Simulation summary

| formula | symmetry | system | functional | energy of formation [eV/atom] |
|---|---|---|---|---|
| Mo3N8Nb2Si2 | P-6m2 | nonmagnetic calculation | r2SCAN | -0.92 |
| Au2Hf4NaTc3 | P4/mmm | - | r2SCAN | -0.52 |
| Co4FeGe2Mn | Amm2 | - | r2SCAN | -0.21 |
| AlMg3P3 | P6_3mc | - | r2SCAN | -0.67 |